Within r2SCAN, Ba5Ga6O14 [Cmc21, #36] is found to have a high-frequency dielectric constant ε_∞ of 3.44.

Y2GaTe [R-3m, #166] was studied in HSE06, where its calculated band gap E_g equals 0.0 eV.

Within r2SCAN, the (1 2 3) surface plane of Ta6Mo5Co [Immm, #71] is found to have an electron work function of 4.6 eV.

Within r2SCAN, SrV2O6 [Pbcn, #60] is found to have a modulus of elasticity in shear of 47 GPa and a Young modulus of 123 GPa.